Simulation summary

According to HSE06, a defect pair of a Ge vacancy and Si replacing Ge (VGe–SiGe) in rutile GeO2 (charge -2, spin 1, about C1 symmetry, nucleus: O with 3 Ge at 1.88 to 1.93 Å, 2.48 Å from the atom with the most spin) has a principal ¹⁷O hyperfine value (smallest in size) of -1.04 MHz, a principal ¹⁷O hyperfine value (middle in size) of -1.36 MHz, a principal ¹⁷O hyperfine value (largest in size) of -20.0 MHz and a core-polarization part of the isotropic ¹⁷O hyperfine coupling of 5.02 MHz.
According to HSE06, Cu on Zn's site next to N on O's site in wurtzite ZnO [P63mc] (charge +3, spin 1/2, about Cs symmetry, nucleus: O with 1 N at 1.25 Å, 1.25 Å from the atom with the most spin) (remark: may be spin-contaminated) has a principal ¹⁷O hyperfine value (smallest in size) of 42.5 MHz, a principal ¹⁷O hyperfine value (middle in size) of -81.4 MHz, a principal ¹⁷O hyperfine value (largest in size) of -96.4 MHz and a core-polarization part of the isotropic ¹⁷O hyperfine coupling of 69.3 MHz.
At the HSE06 level, Ti on Hf's site next to a vacancy of O in HfO2 [Pca21] (charge -1, spin 1/2, on the O site with 4 Hf at a mean 2.18 Å, about C1 symmetry, nucleus: O with 3 Hf at 2.09 to 2.25 Å and 1 Ti at 2.13 Å, 2.13 Å from the atom with the most spin) (remark: the electron may be partly the host's own) shows a principal ¹⁷O hyperfine value (smallest in size) of -3.58 MHz, a principal ¹⁷O hyperfine value (middle in size) of 3.87 MHz, a principal ¹⁷O hyperfine value (largest in size) of 4.12 MHz and a core-polarization part of the isotropic ¹⁷O hyperfine coupling of 0.61 MHz.
According to HSE06, Mn replacing Zr (MnZr) in monoclinic ZrO2 (charge -1, spin 2, about C1 symmetry, nucleus: O with 2 Zr at 2.00 to 2.08 Å and 1 Mn at 2.18 Å, 2.18 Å from the atom with the most spin) has a principal ¹⁷O hyperfine value (smallest in size) of -10.6 MHz, a principal ¹⁷O hyperfine value (middle in size) of -11.2 MHz, a principal ¹⁷O hyperfine value (largest in size) of -16.5 MHz and a core-polarization part of the isotropic ¹⁷O hyperfine coupling of 1.41 MHz.
At the HSE06 level, Ti replacing Hf (TiHf) in hafnon (HfSiO4) (charge +1, spin 1/2, about C1 symmetry, nucleus: O with 1 Si at 1.65 Å and 2 Hf at 2.17 to 2.26 Å, 2.41 Å from the atom with the most spin) shows a principal ¹⁷O hyperfine value (smallest in size) of 1.95 MHz, a principal ¹⁷O hyperfine value (middle in size) of 2.92 MHz, a principal ¹⁷O hyperfine value (largest in size) of -109 MHz and a core-polarization part of the isotropic ¹⁷O hyperfine coupling of 31.1 MHz.
According to HSE06, a defect pair of In replacing Ga and Fe replacing Ga (InGa–FeGa) in β-Ga2O3 [C2/m, monoclinic] (charge 0, spin 5/2, on the Ga site with 6 O at a mean 2.00 Å and the Ga site with 6 O at a mean 2.00 Å, about C1 symmetry, nucleus: O with 1 Ga at 1.82 Å, 1 Fe at 1.94 Å and 1 In at 2.10 Å, 1.94 Å from the atom with the most spin) has a principal ¹⁷O hyperfine value (smallest in size) of -10.7 MHz, a principal ¹⁷O hyperfine value (middle in size) of -12.9 MHz, a principal ¹⁷O hyperfine value (largest in size) of -18.8 MHz and a core-polarization part of the isotropic ¹⁷O hyperfine coupling of 3.64 MHz.
According to HSE06, a defect pair of an O vacancy and La replacing Al (VO–LaAl) in α-Al2O3 [R-3c, rhombohedral] (charge -1, spin 1/2, about C1 symmetry, nucleus: O with 4 Al at 1.85 to 1.97 Å, 3.62 Å from the atom with the most spin) has a principal ¹⁷O hyperfine value (smallest in size) of -43.8 MHz, a principal ¹⁷O hyperfine value (middle in size) of -43.9 MHz, a principal ¹⁷O hyperfine value (largest in size) of -55.1 MHz and a core-polarization part of the isotropic ¹⁷O hyperfine coupling of 2.04 MHz.
At the HSE06 level, a defect pair of W replacing Hf and La replacing Hf (WHf–LaHf) in ordered Hf0.5Zr0.5O2 [Pc, monoclinic] (polar orthorhombic phase, Hf and Zr in alternate (001) planes, charge -1, spin 1, about C1 symmetry, nucleus: O with 2 Zr at 2.08 to 2.34 Å, 1 W at 2.12 Å, 1 Hf at 2.21 Å and 1 O at 2.39 Å, 2.12 Å from the atom with the most spin) shows a principal ¹⁷O hyperfine value (smallest in size) of 0.27 MHz, a principal ¹⁷O hyperfine value (middle in size) of -2.92 MHz, a principal ¹⁷O hyperfine value (largest in size) of 5.67 MHz and a core-polarization part of the isotropic ¹⁷O hyperfine coupling of 0.87 MHz.
According to HSE06, a defect pair of an O vacancy and Al replacing Y (VO–AlY) in cubic Y2O3 (charge -1, spin 1/2, on the Y site with 6 O at a mean 2.28 Å, about C1 symmetry, nucleus: O with 1 Al at 1.80 Å and 3 Y at 2.30 to 2.39 Å, 4.39 Å from the atom with the most spin) has a principal ¹⁷O hyperfine value (smallest in size) of -9.52 MHz, a principal ¹⁷O hyperfine value (middle in size) of -11.2 MHz, a principal ¹⁷O hyperfine value (largest in size) of -22.2 MHz and a core-polarization part of the isotropic ¹⁷O hyperfine coupling of 2.19 MHz.
According to HSE06, Na on Mg's site next to interstitial H in MgO [Fm-3m] (charge -1, spin 1/2, about C3v symmetry, nucleus: O with 1 H at 1.95 Å, 5 Mg at 1.98 to 2.17 Å and 1 Na at 2.30 Å, 1.95 Å from the atom with the most spin, mean of 3 alike) (remark: this charge is never the stable one) has a principal ¹⁷O hyperfine value (smallest in size) of -62.3 MHz, a principal ¹⁷O hyperfine value (middle in size) of -62.3 MHz, a principal ¹⁷O hyperfine value (largest in size) of -117 MHz and a core-polarization part of the isotropic ¹⁷O hyperfine coupling of 14.3 MHz.
At the HSE06 level, Mo replacing Ti (MoTi) in rutile (TiO2) (charge -1, spin 3/2, about D2h symmetry, nucleus: O with 2 Ti at 1.91 Å and 1 Mo at 2.05 Å, 2.05 Å from the atom with the most spin, mean of 2 alike) shows a principal ¹⁷O hyperfine value (smallest in size) of 2.70 MHz, a principal ¹⁷O hyperfine value (middle in size) of 4.57 MHz, a principal ¹⁷O hyperfine value (largest in size) of 5.12 MHz and a core-polarization part of the isotropic ¹⁷O hyperfine coupling of -0.32 MHz.
According to HSE06, a defect pair of Na at an interstitial site and N replacing O (Na_i–N_O) in low quartz (SiO2) (charge -1, spin 1/2, about C1 symmetry, nucleus: O with 2 Si at 1.59 to 1.66 Å, 1.66 Å from the atom with the most spin) (remark: this charge is never the stable one) has a principal ¹⁷O hyperfine value (smallest in size) of -13.9 MHz, a principal ¹⁷O hyperfine value (middle in size) of -14.1 MHz, a principal ¹⁷O hyperfine value (largest in size) of -19.8 MHz and a core-polarization part of the isotropic ¹⁷O hyperfine coupling of 1.03 MHz.